Computed values

Task: estimate the r2SCAN with broken-symmetry determinants result for OV⁰ in 3C-SiC with cap Ge+Ge at (+1.5, +1.5, −1.5)% strain.
Answer: energy of the singlet state above the triplet 0.15 eV